Simulation summary

According to SCAN+rVV10, a neutral H interstitial in SnSrGeO5 in C2/c, no. 15 (32-atom supercell, referenced to the pure elements) (remark: doubtful: it includes the strain energy of another functional's geometry) has a defect formation energy of 1.63 eV.
According to DFT-r2SCAN, a neutral Y-on-V antisite in YVN2 in P63/mmc (32-atom cell, from the pure elements) has a defect formation energy of 0.35 eV.
According to DFT-r2SCAN, a neutral vacancy on the Zn sublattice (next to 3 S and 1 Se) in Zn2Hg2S3Se in Pm, no. 6 (32-atom supercell, referenced to the pure elements) has a defect formation energy of 3.68 eV.
According to DFT-r2SCAN, a neutral Ni interstitial in BaNbNiAs2 in I-4m2 (25-atom cell, from the pure elements) has a defect formation energy of -0.20 eV.